Relaxed structures from a DFT study of interstitial H near the interface of amorphous HfO2 on amorphous Al2O3

They can include metastable forms and reference structures, such as a clean host or a free molecule. Learned potentials proposed many of the starting structures, and made any amorphous part.

A periodic cell (Al52HHf40O158, charge +1), relaxed in HSE06:
251
Lattice="11 0 0 0 11 0 0 0 23.3476" pbc="T T T"
Al 7.79 5.725 -0.001
Al 3.311 7.165 0.035
O 0.755 4.516 0.156
Hf 0.054 6.554 0.254
Hf 1.191 9.502 0.335
Hf 4.698 2.285 0.437
O 2.413 0.173 0.535
O 9.672 3.079 0.514
O 3.766 5.456 0.538
O 7.125 7.248 0.633
Hf 8.17 1.839 0.793
Hf 4.513 9.993 0.985
O 10.051 8.23 1.149
Hf 8.063 8.937 1.056
O 1.738 7.615 1.19
O 4.416 7.825 1.35
O 8.585 10.981 1.464
O 7.471 4.983 1.606
O 0.983 1.943 1.675
Hf 5.367 5.811 1.849
O 6.321 9.816 1.786
O 4.41 1.125 2.003
O 5.066 3.741 1.956
O 10.182 5.638 2.019
Hf 0.057 3.766 2.139
O 0.868 9.889 2.341
O 7.068 1.761 2.628
Hf 2.339 0.716 2.736
O 3.425 9.924 2.674
O 1.642 4.418 3.022
Hf 2.899 7.996 3.103
Hf 10.656 8.375 3.138
O 8.453 9.039 3.15
Hf 8.452 5.287 3.343
O 3.912 6.28 3.34
Hf 7.394 10.881 3.341
O 9.538 3.497 3.537
O 6.597 6.47 3.503
Hf 5.293 2.613 3.663
O 1.163 7.222 3.733
O 3.467 1.828 4.112
O 9.447 6.998 4.182
O 7.081 3.979 4.336
O 1.255 0.842 4.429
O 8.953 0.555 4.485
O 4.52 4.235 4.571
Hf 2.617 5.103 4.556
Hf 7.498 7.961 4.739
O 6.343 9.747 4.69
Hf 8.384 2.506 5.038
O 3.255 8.452 5.02
O 10.773 9.162 4.997
O 6.451 1.589 5.195
Hf 10.757 0.12 5.479
O 1.871 3.51 5.548
Hf 5.795 5.563 5.521
O 7.815 6.037 5.67
O 5.778 7.568 5.866
Hf 4.681 9.303 6.027
O 4.181 0.266 6.094
Hf 2.615 1.611 6.052
O 10.159 5.146 6.139
O 1.459 6.082 6.058
Hf 10.637 7.216 6.071
O 10.289 2.065 6.161
O 8.536 8.678 6.238
O 3.908 5.646 6.629
O 1.404 0.038 6.823
O 4.294 2.793 6.825
O 8.185 3.209 6.888
Hf 0.712 4.182 7.045
Hf 5.635 1.297 7.246
O 0.991 8.221 7.347
O 6.354 5.015 7.416
Hf 8.478 5.146 7.441
O 9.902 10.67 7.429
O 7.709 0.893 7.613
Hf 2.655 6.984 7.636
Hf 7.929 9.897 7.617
O 5.887 10.172 7.677
O 1.651 2.477 7.835
O 9.624 6.988 7.822
O 3.754 8.714 7.888
Hf 9.46 1.825 8.069
Hf 4.69 4.207 8.216
O 10.138 3.831 8.409
O 1.569 5.412 8.45
Hf 0.659 9.976 8.37
O 3.903 0.896 8.649
O 5.894 2.675 8.906
O 4.126 5.976 9.265
O 0.038 0.863 9.38
O 8.414 9.275 9.389
Hf 4.335 10.082 9.44
O 8.429 5.5 9.485
Hf 2.205 1.724 9.643
O 3.332 3.549 9.66
O 2.142 10.41 9.723
Hf 9.436 7.361 9.841
O 0.044 8.685 9.918
O 8.931 2.212 9.994
O 5.794 8.555 9.99
O 2.328 7.32 10.153
Hf 2.311 5.218 10.302
O 5.899 0.092 10.406
O 0.935 3.755 10.528
Hf 9.634 4.088 10.461
Hf 4.486 7.327 10.797
Hf 5.492 2.169 10.872
O 10.509 6.029 10.995
Hf 7.251 9.697 11.071
O 3.673 1.482 11.246
O 3.661 9.126 11.249
Hf 10.206 0.934 11.316
O 8.301 7.835 11.429
Hf 1.536 8.993 11.366
O 5.368 4.054 11.463
O 1.276 1.465 11.646
H 7.251 4.378 11.644
O 8.315 0.283 11.766
O 8.172 4.332 11.954
O 10.22 2.839 12.107
O 3.395 5.879 12.118
O 10.98 10.154 12.094
Al 0.933 3.221 12.236
O 5.909 6.699 12.171
O 6.458 1.922 12.684
Al 10.711 6.258 12.739
Al 2.741 1.204 12.756
Al 5.173 5.194 12.761
O 1.067 7.471 12.811
Al 7.445 7.328 12.922
O 6.912 9.129 12.995
O 0.783 4.864 13.069
O 2.123 10.418 13.226
Al 8.087 1.297 13.328
O 2.29 2.936 13.375
O 9.022 6.247 13.478
O 9.85 0.79 13.641
Al 2.534 6.651 13.574
O 4.213 0.635 13.688
O 6.487 4.549 13.914
Al 8.244 4.503 13.868
Al 0.327 10.682 13.868
O 3.5 8.115 13.986
Al 5.637 1.487 14.193
O 8.605 2.806 14.262
Al 3.579 9.985 14.272
O 4.461 5.678 14.415
O 7.035 0.43 14.583
Al 1.568 4.084 14.697
O 6.745 7.292 14.714
Al 6.837 9.66 14.677
O 0.887 1.198 14.873
Al 10.213 2.133 14.884
Al 4.888 7.477 14.966
O 2.019 5.83 15.087
O 5.152 9.435 15.236
O 10.805 9.634 15.195
O 10.856 3.817 15.289
Al 5.441 4.469 15.306
O 5.254 2.674 15.501
O 8.216 9.133 15.649
O 8.401 5.188 15.783
O 3.09 10.789 15.801
Al 8.201 7.248 15.874
Al 2.2 1.329 16.04
O 2.422 3.179 16.003
O 9.991 7.054 16.149
O 9.653 1.208 16.295
Al 10.241 5.17 16.4
Al 9.302 10.4 16.356
Al 0.048 8.442 16.486
O 4.301 7.202 16.61
Al 2.306 6.244 16.831
O 5.865 4.862 16.967
Al 4.299 10.273 17.051
O 1.621 7.906 17.155
Al 5.549 2.293 17.275
O 0.729 5.485 17.33
O 7.266 2.834 17.414
Al 7.668 4.674 17.367
O 5.371 0.607 17.533
O 7.354 7.098 17.467
Al 8.556 1.655 17.569
O 10.354 9.684 17.619
O 8.023 10.986 17.606
O 2.524 1.522 17.747
Al 2.552 3.358 17.798
Al 5.602 7.531 17.765
O 9.581 4.38 17.921
O 3.197 5.131 17.924
O 5.481 9.241 17.949
O 2.925 10.052 18.227
O 4.425 3.12 18.452
Al 4.902 4.936 18.513
Al 6.753 10.31 18.606
Al 2.08 8.639 18.707
O 1.159 3.517 18.933
Al 0.168 5.028 19.009
O 9.168 2.046 19.147
O 7.631 5.126 19.108
O 5.301 6.561 19.172
Al 10.676 10.367 19.227
Al 2.669 0.497 19.271
Al 7.988 6.997 19.266
O 7.572 8.896 19.435
O 0.841 0.628 19.542
O 9.704 6.917 19.507
Al 8.82 3.832 19.599
O 0.656 8.984 19.689
O 1.105 6.25 19.96
O 3.041 7.916 19.961
O 6.688 0.425 20.094
Al 0.972 2.298 20.198
O 2.728 1.989 20.297
O 5.335 4.436 20.3
Al 3.954 3.203 20.429
O 9.438 10.766 20.387
Al 8.257 1.262 20.517
O 10.276 4.224 20.541
Al 10.986 7.548 20.465
O 3.771 10.645 20.544
O 7.822 3.022 20.845
Al 2.679 6.312 20.794
Al 5.731 6.11 20.988
O 7.248 7.031 20.983
O 2.966 4.536 21.136
Al 7.234 8.776 21.152
Al 3.973 8.887 21.151
Al 5.279 0.303 21.262
O 5.058 2.249 21.446
O 5.648 9.389 21.546
Al 6.387 3.496 21.643
O 4.32 6.972 21.724
O 0.478 2.417 21.915
Al 9.542 10.632 22.13
O 0.071 8.078 22.176
O 8.486 1.021 22.302
Al 10.383 3.877 22.352
O 6.425 5.111 22.398
O 1.941 6.355 22.446
O 8.372 9.321 22.415
O 9.451 5.538 22.729
O 3.119 8.972 22.795
Al 2.51 4.573 22.914
O 0.078 10.949 22.881
O 5.169 0.394 23.04
O 2.83 2.81 23.241
Al 1.35 1.567 23.284
O 6.625 2.735 23.301

A periodic cell (Al52HHf40O158, charge +1), relaxed in HSE06:
251
Lattice="11 0 0 0 11 0 0 0 23.3476" pbc="T T T"
Al 3.314 7.152 0.022
O 0.757 4.508 0.154
Hf 0.055 6.542 0.239
Hf 1.193 9.485 0.342
Hf 4.698 2.283 0.431
O 2.415 0.159 0.543
O 9.676 3.068 0.514
O 3.761 5.445 0.536
O 7.139 7.259 0.616
Hf 8.174 1.831 0.807
Hf 4.521 9.985 0.971
Hf 8.085 8.931 1.081
O 1.747 7.593 1.172
O 10.07 8.22 1.159
O 4.42 7.811 1.341
O 8.583 10.97 1.485
O 7.466 4.984 1.594
O 0.985 1.929 1.676
Hf 5.354 5.799 1.85
O 6.32 9.804 1.803
O 4.418 1.131 2.003
O 5.064 3.738 1.954
O 10.187 5.638 2.026
Hf 0.062 3.757 2.134
O 0.899 9.825 2.364
Hf 2.34 0.697 2.736
O 7.086 1.755 2.651
O 3.45 9.92 2.659
O 1.636 4.394 3.037
Hf 2.909 7.985 3.065
Hf 10.683 8.286 3.153
O 8.444 9.005 3.169
Hf 8.433 5.258 3.331
O 3.915 6.267 3.343
Hf 7.375 10.859 3.352
O 9.524 3.471 3.52
O 6.6 6.458 3.503
Hf 5.273 2.616 3.658
O 1.205 7.139 3.707
O 3.454 1.811 4.112
O 9.434 6.951 4.202
O 7.056 3.952 4.327
O 1.233 0.829 4.417
O 8.946 0.517 4.488
O 4.479 4.226 4.585
Hf 2.564 5.142 4.573
Hf 7.487 7.918 4.744
O 6.393 9.723 4.768
Hf 8.367 2.466 4.999
O 3.241 8.461 4.971
O 10.774 9.113 4.991
O 6.425 1.547 5.162
Hf 10.749 0.081 5.469
O 1.846 3.513 5.552
Hf 5.732 5.534 5.566
O 7.772 5.985 5.688
O 5.756 7.537 5.863
Hf 2.592 1.613 6.036
Hf 4.644 9.258 6.029
O 4.135 0.22 6.086
O 10.103 5.113 6.136
O 1.387 6.083 6.085
Hf 10.532 7.191 6.137
O 10.274 2.043 6.169
O 8.587 8.531 6.287
O 3.874 5.63 6.683
O 1.398 0.012 6.808
O 4.245 2.753 6.847
O 8.14 3.152 6.856
Hf 0.658 4.128 7.046
Hf 5.606 1.233 7.189
Hf 8.427 5.067 7.401
O 0.881 8.199 7.385
O 9.887 10.626 7.408
O 6.315 4.984 7.463
O 7.694 0.833 7.557
Hf 7.912 9.845 7.578
Hf 2.554 6.952 7.718
O 5.87 10.105 7.68
O 1.613 2.425 7.84
O 9.569 6.83 7.949
O 3.706 8.68 7.855
Hf 9.411 1.798 8.066
Hf 4.66 4.154 8.293
O 10.043 3.841 8.438
O 1.56 5.284 8.423
Hf 0.67 9.986 8.363
O 3.907 0.808 8.698
O 5.882 2.535 8.784
O 4.098 5.965 9.318
O 0.003 0.818 9.37
O 8.378 9.273 9.37
Hf 4.32 9.932 9.431
O 8.178 5.394 9.539
Hf 2.239 1.679 9.632
O 3.26 3.529 9.691
O 2.154 10.35 9.747
H 7.281 5.229 9.862
O 2.094 7.291 9.915
Hf 9.497 7.455 9.885
O 8.864 2.182 9.985
O 5.822 8.478 10.034
O 10.971 8.77 9.952
Hf 2.216 5.248 10.33
O 5.881 0.024 10.403
O 0.828 3.781 10.568
Hf 9.621 3.989 10.57
Hf 5.534 2.042 10.741
O 5.712 4.094 10.804
Hf 4.635 7.11 10.91
O 10.45 6.036 10.983
Hf 7.242 9.66 11.083
O 3.656 8.901 11.201
Hf 10.226 0.804 11.306
O 3.706 1.534 11.258
Hf 1.557 8.883 11.368
O 8.393 7.905 11.493
O 1.294 1.438 11.598
O 8.285 0.279 11.768
O 3.248 5.983 12.01
O 10.187 2.687 12.089
O 8.284 4.438 12.067
O 6.215 6.481 12.056
O 0.012 10.102 12.131
Al 0.896 3.162 12.238
Al 6.544 4.712 12.164
O 6.452 2.113 12.615
Al 2.756 1.207 12.742
Al 10.744 6.261 12.749
O 1.12 7.427 12.8
Al 7.532 7.349 12.992
O 6.846 9.103 13
O 0.65 4.769 13.078
O 2.15 10.448 13.219
Al 8.127 1.356 13.294
O 2.249 2.908 13.373
O 9.094 6.341 13.566
Al 2.77 6.609 13.642
O 4.252 0.651 13.651
O 9.847 0.744 13.665
O 6.622 4.585 13.922
Al 0.354 10.67 13.891
Al 8.414 4.554 14.016
O 3.557 8.2 13.996
Al 5.631 1.583 14.129
O 8.653 2.809 14.274
Al 3.599 10.027 14.276
O 7.017 0.503 14.476
O 4.397 5.87 14.473
Al 1.524 4.086 14.687
O 6.779 7.308 14.742
Al 6.839 9.741 14.661
O 0.875 1.196 14.897
Al 10.227 2.108 14.915
Al 4.919 7.541 15.02
O 1.964 5.833 15.068
Al 5.389 4.613 15.156
O 10.829 9.634 15.221
O 10.83 3.816 15.332
O 5.19 9.506 15.289
O 5.227 2.8 15.379
O 8.226 9.196 15.615
O 8.446 5.196 15.813
O 3.085 10.816 15.787
Al 8.212 7.323 15.906
Al 2.203 1.346 16.047
O 2.402 3.196 15.994
O 9.981 7.084 16.219
O 9.644 1.209 16.32
Al 10.251 5.186 16.447
Al 9.333 10.413 16.361
Al 0.064 8.453 16.514
O 4.326 7.339 16.676
Al 2.282 6.253 16.813
O 5.859 4.888 16.889
Al 4.352 10.316 17.014
Al 5.518 2.395 17.152
O 1.633 7.917 17.156
Al 7.643 4.661 17.339
O 5.324 0.724 17.36
O 7.258 2.852 17.352
O 0.736 5.498 17.352
O 7.364 7.168 17.491
Al 8.515 1.652 17.566
O 10.362 9.698 17.638
O 8.025 10.974 17.615
O 2.5 1.55 17.752
Al 2.551 3.387 17.786
Al 5.621 7.622 17.817
O 3.203 5.173 17.894
O 9.605 4.382 17.951
O 5.528 9.338 18.024
O 2.966 10.071 18.208
O 4.421 3.168 18.41
Al 4.911 4.98 18.456
Al 2.124 8.657 18.692
Al 6.866 10.264 18.694
O 1.186 3.541 18.956
Al 0.171 5.036 19.031
O 9.127 2.056 19.136
O 7.627 5.125 19.074
O 5.325 6.582 19.178
Al 10.706 10.38 19.24
Al 2.697 0.508 19.253
Al 8.012 6.977 19.277
O 9.728 6.89 19.523
O 7.642 8.868 19.507
O 0.87 0.635 19.558
Al 8.829 3.842 19.592
O 0.687 8.989 19.68
O 1.125 6.253 19.964
O 3.063 7.92 19.955
O 6.712 0.431 20.103
Al 1.018 2.305 20.204
O 2.769 1.992 20.289
O 5.366 4.438 20.273
Al 3.991 3.215 20.39
O 9.462 10.789 20.394
Al 8.273 1.282 20.535
O 10.281 4.224 20.55
Al 0.015 7.556 20.458
O 3.79 10.644 20.544
Al 2.697 6.31 20.784
O 7.857 3.047 20.879
Al 5.73 6.095 20.985
O 7.267 6.988 21.005
O 2.997 4.535 21.128
Al 3.986 8.891 21.148
Al 7.252 8.727 21.213
Al 5.292 0.307 21.258
O 5.078 2.253 21.433
Al 6.398 3.495 21.649
O 5.668 9.377 21.555
O 4.327 6.968 21.723
O 0.491 2.411 21.913
Al 9.551 10.631 22.134
O 0.083 8.08 22.174
O 8.486 1.011 22.316
Al 10.38 3.864 22.349
O 6.398 5.102 22.416
O 1.945 6.341 22.433
O 8.4 9.312 22.436
O 9.448 5.529 22.733
O 3.124 8.965 22.792
Al 2.514 4.562 22.899
O 0.081 10.946 22.9
O 5.173 0.394 23.036
O 2.829 2.8 23.238
Al 1.351 1.553 23.286
O 6.63 2.725 23.311
Al 7.781 5.73 23.332

A periodic cell (Al52HHf40O158, net moment 1 μB), relaxed in HSE06:
251
Lattice="11 0 0 0 11 0 0 0 23.3476" pbc="T T T"
Al 3.329 7.168 0.026
O 0.772 4.521 0.153
Hf 0.06 6.558 0.252
Hf 1.212 9.518 0.342
Hf 4.712 2.287 0.439
O 2.425 0.184 0.521
O 9.689 3.069 0.511
O 3.777 5.459 0.532
O 7.148 7.265 0.606
Hf 8.183 1.835 0.802
Hf 4.537 9.996 0.982
Hf 8.08 8.946 1.093
O 1.755 7.622 1.166
O 10.059 8.222 1.156
O 4.439 7.821 1.341
O 8.606 10.98 1.471
O 7.475 4.981 1.585
O 1.015 1.948 1.686
O 6.331 9.825 1.817
Hf 5.365 5.809 1.866
O 4.409 1.13 1.999
O 5.07 3.743 1.963
O 10.191 5.631 2.008
Hf 0.088 3.775 2.154
O 0.865 9.891 2.334
O 7.059 1.746 2.599
O 3.414 9.922 2.626
Hf 2.36 0.722 2.76
O 1.643 4.415 3.07
Hf 2.91 7.979 3.069
Hf 10.669 8.37 3.149
O 8.461 9.036 3.173
Hf 8.445 5.262 3.322
O 3.912 6.257 3.326
Hf 7.415 10.894 3.388
O 9.556 3.48 3.525
O 6.621 6.459 3.496
Hf 5.316 2.618 3.665
O 1.18 7.217 3.705
O 3.512 1.807 4.143
O 9.435 6.957 4.176
O 7.11 3.957 4.339
O 9.004 0.582 4.47
O 1.292 0.843 4.463
O 4.536 4.208 4.622
Hf 2.634 5.122 4.625
O 6.397 9.742 4.748
Hf 7.498 7.924 4.757
O 3.26 8.539 4.935
O 10.786 9.165 4.976
O 6.495 1.54 5.137
Hf 8.422 2.516 5.063
Hf 10.786 0.102 5.499
O 1.925 3.487 5.587
Hf 5.736 5.54 5.643
O 7.761 6.034 5.757
O 5.782 7.569 5.858
O 1.333 6.021 6.042
Hf 4.675 9.261 6.02
O 4.219 0.246 6.092
Hf 2.659 1.607 6.112
O 10.055 5.047 6.111
Hf 10.547 7.16 6.069
O 10.3 2.076 6.203
O 8.636 8.582 6.235
O 3.82 5.881 6.436
O 1.437 0.008 6.846
O 8.103 3.144 6.934
O 4.383 2.782 7.02
Hf 0.629 4.097 7.013
Hf 5.704 1.21 7.174
O 0.947 8.199 7.298
O 9.927 10.596 7.407
O 7.741 0.75 7.514
O 6.273 4.966 7.513
Hf 8.432 5.109 7.489
Hf 2.555 6.931 7.636
Hf 7.944 9.729 7.663
O 5.877 10.105 7.729
O 1.623 2.414 7.838
O 3.717 8.661 7.832
O 9.697 6.864 7.863
Hf 9.414 1.762 8.09
O 10.075 3.781 8.426
O 1.526 5.31 8.393
Hf 0.64 9.914 8.362
O 3.854 0.767 8.673
Hf 4.919 3.979 8.651
O 6.011 2.285 8.964
H 6.447 7.953 9.196
O 4.157 5.855 9.323
O 0.031 0.812 9.374
Hf 4.268 9.932 9.37
O 8.368 5.436 9.533
O 8.558 9.504 9.528
Hf 2.204 1.635 9.614
O 3.191 3.484 9.682
Hf 9.366 7.347 9.829
O 2.133 10.306 9.753
O 5.866 8.353 9.91
O 0.028 8.636 9.92
O 8.892 2.147 10.006
O 2.279 7.27 9.958
Hf 2.195 5.186 10.267
Hf 9.577 4.06 10.521
O 5.825 10.856 10.492
O 0.777 3.799 10.577
O 5.62 3.934 10.809
Hf 5.603 1.844 10.912
Hf 4.465 7.073 10.908
O 10.451 6.046 11.011
O 3.716 8.926 11.19
Hf 7.345 9.696 11.152
Hf 10.202 0.857 11.291
O 3.711 1.481 11.256
Hf 1.52 8.881 11.337
O 8.314 7.868 11.476
O 1.276 1.453 11.596
O 8.236 0.344 11.834
O 3.205 5.908 12.028
O 6.114 6.474 12.026
O 10.159 2.7 12.125
O 8.234 4.416 12.058
Al 6.507 4.727 12.067
O 10.976 10.108 12.104
Al 0.856 3.183 12.244
Al 2.732 1.214 12.74
O 6.454 2.079 12.736
Al 10.726 6.268 12.753
O 1.116 7.431 12.813
Al 7.461 7.317 12.974
O 6.861 9.097 13.035
O 0.62 4.776 13.12
O 2.129 10.452 13.208
Al 8.123 1.358 13.38
O 2.228 2.914 13.367
O 9.049 6.339 13.559
Al 2.723 6.598 13.643
O 4.233 0.652 13.671
O 9.826 0.734 13.705
O 6.573 4.595 13.861
Al 0.333 10.665 13.875
Al 8.362 4.548 13.973
O 3.533 8.19 13.988
Al 5.614 1.542 14.226
O 8.64 2.821 14.324
Al 3.568 10.017 14.269
O 4.358 5.866 14.495
O 7.016 0.477 14.559
Al 1.513 4.081 14.69
O 6.74 7.294 14.747
Al 6.83 9.709 14.698
O 0.874 1.191 14.892
Al 10.231 2.109 14.93
Al 4.885 7.531 15.024
Al 5.381 4.618 15.137
O 1.936 5.831 15.085
O 10.82 9.626 15.215
O 5.165 9.496 15.293
O 5.218 2.815 15.4
O 10.837 3.797 15.366
O 8.224 9.164 15.635
O 8.42 5.201 15.799
O 3.055 10.791 15.788
Al 8.206 7.282 15.884
Al 2.195 1.336 16.046
O 2.402 3.188 15.995
O 9.98 7.068 16.206
O 9.65 1.201 16.333
Al 10.24 5.174 16.443
Al 9.327 10.405 16.355
Al 0.052 8.444 16.507
O 4.319 7.353 16.69
Al 2.256 6.246 16.822
O 5.85 4.886 16.885
Al 4.345 10.303 17.003
Al 5.506 2.408 17.163
O 1.622 7.915 17.157
O 5.288 0.737 17.3
Al 7.635 4.66 17.337
O 7.248 2.848 17.369
O 0.713 5.5 17.368
O 7.368 7.156 17.488
Al 8.511 1.649 17.566
O 10.355 9.692 17.635
O 8.016 10.971 17.609
O 2.483 1.544 17.753
Al 2.537 3.382 17.787
Al 5.628 7.625 17.814
O 9.579 4.37 17.937
O 3.19 5.173 17.894
O 5.543 9.345 18.022
O 2.969 10.067 18.211
O 4.406 3.17 18.416
Al 4.899 4.986 18.452
Al 2.122 8.655 18.69
Al 6.892 10.242 18.706
O 1.17 3.543 18.957
Al 0.155 5.048 19.045
O 9.138 2.046 19.134
O 7.622 5.123 19.076
O 5.323 6.586 19.174
Al 10.703 10.376 19.238
Al 2.695 0.507 19.255
Al 8.023 6.963 19.271
O 9.745 6.857 19.51
O 7.672 8.855 19.507
O 0.868 0.63 19.565
Al 8.822 3.832 19.585
O 0.68 8.982 19.674
O 1.131 6.251 19.973
O 3.063 7.926 19.956
O 6.715 0.427 20.089
Al 1.013 2.306 20.205
O 2.764 1.997 20.284
O 5.359 4.442 20.267
Al 3.985 3.22 20.393
O 9.458 10.78 20.391
Al 8.274 1.278 20.53
O 10.269 4.218 20.55
Al 0.016 7.55 20.461
O 3.793 10.65 20.542
Al 2.704 6.319 20.791
O 7.839 3.035 20.853
Al 5.737 6.095 20.979
O 7.277 6.985 20.995
O 2.997 4.543 21.129
Al 3.994 8.896 21.146
Al 7.264 8.72 21.214
Al 5.297 0.311 21.254
O 5.078 2.251 21.422
O 5.68 9.381 21.527
Al 6.396 3.495 21.642
O 4.339 6.975 21.717
O 0.505 2.424 21.917
Al 9.551 10.631 22.137
O 0.074 8.079 22.167
O 8.489 1.016 22.305
Al 10.392 3.876 22.36
O 6.415 5.104 22.4
O 1.959 6.36 22.438
O 8.396 9.318 22.439
O 9.458 5.537 22.727
O 3.147 8.977 22.79
Al 2.526 4.58 22.904
O 0.085 10.951 22.883
O 5.189 0.396 23.031
O 2.85 2.819 23.237
Al 1.373 1.58 23.293
O 6.636 2.73 23.297
Al 7.79 5.733 23.331
